At the r²SCAN level, MgTiTa (P4/nmm) shows a density of states at the Fermi level of 0.80 per eV per atom.

According to r²SCAN, HfNiCu (I4mm, tetragonal) has a dip position in the reflection spectrum of 440 nm and a reflectance at the dip of 44 %.

According to HSE06, BiCrTiO6 (P42nm) has a largest unsigned sphere-projected magnetic moment among chromium sites of 2.43 Bohr magnetons.

At the r2SCAN+U level, NiAs2O4 (P42/mbc, tetragonal) shows a calculated E_g (direct) of 3.33 eV.

According to r2SCAN+U, NaLiUBr6 (P-31c) has a fully spin-polarised energy range at the top of the valence band of 0.75 eV and an opposite-spin conduction band edge above the CBM of 1.00 eV.

At the r2SCAN+U level, YMnO3 (P63cm) shows an electron density-of-states effective mass of 0.99 m0, a N_C (300 K) of 2.5e+19 cm⁻³, a splitting between the lowest CB and the next like-spin CB of 0.00 eV, an opposite-spin CB edge relative to the overall CB minimum of 0.61 eV, an effective mass of holes of 6.4 m0 and a m*_DOS,h of 5.7 m0.

According to r²SCAN, SrSc(PO4)2 (C2/m, monoclinic) has an electron density-of-states effective mass of 1.8 m0, a N_C (300 K) of 6e+19 cm⁻³, a splitting between the lowest CB and the next like-spin CB of 4.31 eV, an opposite-spin CB edge relative to the overall CB minimum of 4.05 eV, an effective mass of holes of 2.2 m0 and a m*_DOS,h of 2.7 m0.

At the r2SCAN+rVV10 level, TaCl2F2 (Immm, orthorhombic) shows a cohesive energy including spin-orbit coupling of 4.95 eV atom⁻¹.

At the r²SCAN level, SrAgGa4 (Cmcm, orthorhombic) shows an interband contribution to ε_2 at 0.5 eV of 101, an interband contribution to ε_2 at 0.75 eV of 98, an interband contribution to ε_2 at 1 eV of 81, an interband contribution to ε_2 at 1.25 eV of 54, an interband contribution to ε_2 at 1.5 eV of 38 and an interband contribution to ε_2 at 2 eV of 25.

According to r2SCAN shifted to the HSE06 gap, Sr2CdZnO2S2 (P3m1, trigonal) has a refractive index at 589 nm (E ⊥ c) of 2.20 and an index of refraction along c at a wavelength of 589 nm of 2.09.

According to HSE06, RbBr2F11 (I4/mcm, tetragonal) has a calculated E_g (direct) of 4.46 eV and a bandgap calculated with spin–orbit coupling (SOC) of 4.42 eV.

According to r²SCAN, PdPt3In (Pnma, orthorhombic) has a density of states at the Fermi level of 0.86 per eV per atom.